At the r2SCAN level, a Ga atom (bonded to 4 O; 2.86 Å from the defect) at interstitial H (charge -1; as H on metal; nearest metals Ga at 1.7 Å, Ga at 1.8 Å, Ga at 2.7 Å, Ga at 2.9 Å and Zn at 3.2 Å) in amorphous In-Ga-Zn oxide (In:Ga:Zn = 1:4:1) (remark: such values missed their lab check; a learned potential made the glass; usually not the lowest form at this charge; the sign means little, as η is near 1) shows a ⁷¹Ga quadrupole coupling C_Q (eQV_zz/h) of 12.8 MHz and an asymmetry parameter of the nuclear quadrupole interaction of 1.

According to LAK on r²SCAN geometries, a Ga atom (bonded to 5 O; 3.50 Å from the defect) at an O vacancy (charge 0; the missing O was bonded to 2 Ga and 1 Zn; nearest metals Ga at 1.4 Å, Zn at 1.7 Å, Ga at 1.8 Å, Zn at 3.3 Å and Ga at 3.5 Å) in amorphous gallium-zinc oxide (2:1 Ga:Zn) (remark: such values missed their lab check; a learned potential made the glass) has a ⁷¹Ga quadrupole coupling C_Q (eQV_zz/h) of 16.8 MHz.

According to LAK on r²SCAN geometries, a Ga atom (bonded to 4 O; 2.87 Å from the defect) at an O vacancy (charge +2; the missing O was bonded to 3 Ga; nearest metals Ga at 1.9 Å, Ga at 2.8 Å, Ga at 2.9 Å, Ga at 3.1 Å and Ga at 3.6 Å) in amorphous gallium-zinc oxide (5:1 Ga:Zn) (remark: such values missed their lab check; a learned potential made the glass; includes a lasting rearrangement of the glass) has a ⁷¹Ga quadrupole coupling C_Q (eQV_zz/h) of -28.8 MHz.

At the r²SCAN with semicore states level, a Ga atom (bonded to 4 O at 1.79 to 1.89 Å) in amorphous indium-gallium oxide (1:5 In:Ga) (defect-free, melt-quenched sample 4) (remark: such values missed their lab check; a learned potential made the glass) shows a ⁷¹Ga quadrupole coupling C_Q (eQV_zz/h) of 21.0 MHz.

According to HSE06 on r²SCAN geometries, a Ga atom (bonded to 4 O; 2.41 Å from the defect) at interstitial H (charge -1; as H on metal; nearest metals Ga at 1.5 Å, Ga at 2.4 Å, Ga at 3.1 Å, Ga at 3.2 Å and Ga at 3.3 Å) in amorphous Ga2O3 (remark: such values missed their lab check; a learned potential made the glass; usually not the lowest form at this charge; the sign means little, as η is near 1) has a ⁷¹Ga quadrupole coupling C_Q (eQV_zz/h) of -10.9 MHz.